Calculated properties

Zr2MoSi6 [C222], (001) surface, 6.7 Å film by DFT-r2SCAN -> density of states N(E) averaged over approximately EF ± 0.2 eV 0.557 states/eV per atom
Sr-Mg-Au-Al compound SrMg₂Au₄Al [R3̄m], (101̄0)-oriented surface, 5.2 Å thick film by DFT-r2SCAN -> density of states N(E) averaged over approximately EF ± 0.2 eV 0.400 states/eV per atom
RuIr2NiAl4 [P4mm], (110) surface, 6.3 Å film by BLYP -> density of states N(E) averaged over approximately EF ± 0.2 eV 0.517 states/eV per atom
V-Cr-Fe compound VCrFe₂ [F4̄3m], (110)-oriented surface, 6.0 Å thick film by DFT-r2SCAN (remark: doubtful) -> density of states N(E) averaged over approximately EF ± 0.2 eV 1.119 states/eV per atom, degree of spin polarisation around EF 4.71 %, maximum spin magnetic moment on a single atom 2.503 Bohr magnetons
Ta-Fe-Co compound Ta₂Fe₃Co, (101̄0)-cut slab, approximately 12 Å thick, indexed in the ordered unit cell, with Mo on the outermost Fe sites by DFT-PBEsol -> density of states N(E) averaged over approximately EF ± 0.2 eV 1.225 states/eV per atom, degree of spin polarisation around EF -5.61 %, maximum spin magnetic moment on a single atom 1.669 Bohr magnetons
Nb-Mo compound Nb₆Mo [C2/m] by DFT-r2SCAN -> density of states N(E) averaged over approximately EF ± 0.2 eV 1.199 states/eV per atom
Mg5Ga2 [C2/c], (001) surface, 6.8 Å film by DFT-HSE06 -> density of states N(E) averaged over approximately EF ± 0.2 eV 0.289 states/eV per atom
V(001) slab [Fd3̄m], 6.3 Å thick film by vdW-DF -> density of states N(E) averaged over approximately EF ± 0.2 eV 0.997 states/eV per atom
Pd-Sn compound PdSn₄ [P4/nbm], (101)-oriented surface, 8.5 Å thick film by v2-sregTM -> density of states N(E) averaged over approximately EF ± 0.2 eV 0.356 states/eV per atom
Ti-Nb-Ru compound TiNb₂Ru₃ [P3̄m1], (101̄0)-oriented surface, 15.2 Å thick film by DFT-PBEsol (remark: doubtful: the cells may differ in a second way, such as a distortion that only some of them made, so their differences needn't come from the stated change) -> density of states N(E) averaged over approximately EF ± 0.2 eV 0.765 states/eV per atom
V3Ru2Fe2 [R-3m], (0001) surface, 11.8 Å film by r2SCAN+rVV10 (remark: doubtful) -> density of states N(E) averaged over approximately EF ± 0.2 eV 0.627 states/eV per atom, degree of spin polarisation around EF -2.92 %, maximum spin magnetic moment on a single atom 2.858 Bohr magnetons
BaCu2Si [Pmmn], (100) surface, 6.2 Å film by GAM -> density of states N(E) averaged over approximately EF ± 0.2 eV 0.530 states/eV per atom